- tetragonal Sc$_{2}$CoIn in P4/mmm: r2SCAN+rVV10 G-modulus 54 GPa, elastic modulus 135 GPa
- tetragonal Co$_{4}$Zn in I4/m: r²SCAN G-modulus 72 GPa, elastic modulus 192 GPa
- rhombohedral Sc$_{3}$TiN$_{4}$ in R$\bar{3}$m: r²SCAN G-modulus 182 GPa, elastic modulus 432 GPa
- orthorhombic indium titanate in Pnma: r²SCAN G-modulus 81 GPa, elastic modulus 213 GPa
- scheelite-type rubidium perrhenate: r2SCAN+rVV10 G-modulus 12 GPa, elastic modulus 30 GPa
- orthorhombic KTaWO$_{6}$ in Ima2: r2SCAN+rVV10 G-modulus 59 GPa, elastic modulus 147 GPa
- hexagonal Sc$_{2}$SbS in P6$_{3}$/mmc: r²SCAN G-modulus 55 GPa, elastic modulus 136 GPa
- monoclinic InCrCl$_{6}$ in C2: r²SCAN G-modulus 8 GPa, elastic modulus 19 GPa
- triclinic NiNbO$_{3}$ in P$\bar{1}$: r2SCAN+U G-modulus 82 GPa, elastic modulus 216 GPa
- tetragonal Cs$_{2}$InH$_{5}$ in P4/mmm: r2SCAN+rVV10 G-modulus 12 GPa, elastic modulus 30 GPa
- tetragonal aluminium orthophosphate in I$\bar{4}$: r2SCAN+rVV10 G-modulus 23 GPa, elastic modulus 51 GPa; vs measured: AlPO4 (berlinite, P3121): shear modulus 33 GPa (single crystal, 298 K, isotropic average)
- orthorhombic LiBa$_{3}$Ti$_{5}$Ta$_{3}$O$_{21}$ in Cmc2$_{1}$: LDA G-modulus 84 GPa, elastic modulus 216 GPa
- orthorhombic Gd$_{4}$Te$_{7}$ in Pban: r²SCAN G-modulus 31 GPa, elastic modulus 78 GPa
- monoclinic Ce$_{2}$CoSi$_{2}$ in C2/m: r²SCAN G-modulus 43 GPa, elastic modulus 106 GPa
- orthorhombic MgV$_{4}$O$_{10}$ in Amm2: r2SCAN+U G-modulus 24 GPa, elastic modulus 65 GPa
- Ba3Lu4O9 in R3: r2SCAN+rVV10 G-modulus 59 GPa, elastic modulus 152 GPa
- YPd12Bi3 in P4/mmm: r²SCAN G-modulus 41 GPa, elastic modulus 113 GPa
- orthorhombic Y$_{2}$Ti$_{3}$O$_{9}$ in Pnma: r2SCAN+rVV10 G-modulus 102 GPa, elastic modulus 260 GPa
- RbLaFe4As4 in P4/mmm: r²SCAN G-modulus 30 GPa, elastic modulus 76 GPa
- Y2CTe in R-3m: r²SCAN G-modulus 60 GPa, elastic modulus 148 GPa
- tetragonal In$_{2}$SiTe in I$\bar{4}$2d: r2SCAN+rVV10 G-modulus 22 GPa, elastic modulus 58 GPa
- tetragonal Ti$_{4}$ZnIn$_{3}$ in P4/mmm: r²SCAN G-modulus 64 GPa, elastic modulus 158 GPa
- CaY2Se2S2 in P2/m: r2SCAN+rVV10 G-modulus 34 GPa, elastic modulus 83 GPa
- monoclinic Ca$_{3}$Ge$_{2}$P$_{4}$ in P2$_{1}$/c: r²SCAN G-modulus 42 GPa, elastic modulus 101 GPa